First-principles data

We ran r2SCAN+rVV10 on Sn3Se3S [Cmcm] and found that its mean Bader basin volume V_Bader of Sn is 20.5 Å³, its mean Bader basin volume V_Bader of Se is 30.2 Å³ and its mean Bader basin volume V_Bader of S is 33.1 Å³.
When monoclinic C14H19NO [Pc] is calculated with r2SCAN+rVV10, the mean Bader basin volume V_Bader of C is 9.6 Å³, the mean Bader basin volume V_Bader of H is 6.4 Å³, the mean Bader basin volume V_Bader of O is 16.8 Å³ and the mean Bader basin volume V_Bader of N is 11.8 Å³.